Cu3B2O6 (Cmmm, No. 65)
functional: r²SCAN+U+rVV10
shear modulus G: 44 GPa
Young's modulus: 122 GPa